Task: estimate the DFT (PBE) result for PbCdSSe [P6_3mc] (-1.5% uniaxial strain along [0001]).
Answer: a-axis length 4.198 Å, unit-cell parameter c 15.43 Å, mass density 6.075 g cm⁻³, average nearest-neighbor distance 2.689 Å, shortest Cd nearest-neighbour distance 2.591 Å and longest Cd–neighbour distance in the first coordination sphere 2.696 Å

Q: What does DFT (PBEsol) give for perovskite-type LaRh3B (+2.25% uniaxial strain along [001], other dimensions held)?
A: The average nearest-neighbor distance is 2.296 Å, the shortest B nearest-neighbour distance is 2.112 Å and the longest B–neighbour distance in the first coordination sphere is 2.159 Å.

Q: What does rSCAN give for HfNbCN [R3m]?
A: The DOS within ~0.2 eV of E_F is 0.325 states/eV per atom and the average Fermi velocity is 6.696 10⁵ m/s.

Task: estimate the AM05 result for sphalerite-type cadmium selenide.
Answer: shear modulus (VRH average) 15.98 GPa, Young's modulus (Voigt–Reuss–Hill average) 43.23 GPa, elastic stiffness coefficient c11 61.20 GPa, elastic stiffness coefficient c12 42.73 GPa and elastic stiffness coefficient c44 23.08 GPa
As measured, CdSe (F-43m) has a Young's modulus of 53 GPa (film, on GaSb (211)B substrate, nanoindentation). As measured, CdSe (P63mc) has a shear modulus of 15.3 GPa.

Q: What does PBE+D3 give for an atomically thin sheet of germanium diselenide (GeSe2)?
A: The workfunction is 5.79 eV.

Q: What does PET-MAD-S 1.6 (machine-learned potential) give for Cd6Se5Te [Cm]?
A: The ΔE_f is -0.73 eV/atom.

Q: What does DFT (PBEsol) give for SrTaSbO6 [F-43m] (on the lattice of CaTaSbO6)?
A: The average nearest-neighbor distance is 2.047 Å and the mean distance between the strontium site and the 12 closest atoms is 2.769 Å.

Q: What does DFT (PBEsol) give for Th2Ag [I4/mcm] (remark: doubtful)?
A: The DOS within ~0.2 eV of E_F is 1.239 states/eV per atom.